Calculated properties

Ga substituting for Cd in CdCN2 (space group R-3m) (12.5% Ga) was studied in DFT-PBEsol, where its calculated widest gap near the Fermi level equals 1.626 eV and its calculated gap between filled and empty levels equals 0.000 eV.